First-principles data

Q: What does r2SCAN+U ΔSCF, scaled to measurement give for CsRbLu2O4 in Pnma?
A: The E_abs(Eu²⁺, lowest 4f→5d) is 2.64 eV and the Eu²⁺ 5d–4f emission energy is 1.76 eV.